crystal	space group	functional	computed electronic band gap [eV]
TiAu2Cd	Fm-3m	WC	0.0
Mg2SiGeSe6	R3, #146	HSE12s	1.1